Calculated properties

We ran r²SCAN+rVV10 on a wurtzite AlN(0001) capacitor with Ti-terminated TiB<sub>2</sub>(0001) electrodes under short-circuit boundary conditions (8 cation planes thick, AlB2-type TiB2 strained to fit the film, abrupt single-domain model, planes counted from the interface that the polarization points away from) (remark: not checked against measurements) and found that its layer-averaged cation Bader charge (cation layer 1) is 2.38 e, its layer-averaged cation Bader charge (cation layer 2) is 2.40 e, its layer-averaged cation Bader charge (cation layer 3) is 2.40 e, its layer-averaged cation Bader charge (cation layer 4) is 2.40 e, its layer-averaged cation Bader charge (cation layer 5) is 2.40 e and its layer-averaged cation Bader charge (cation layer 6) is 2.40 e.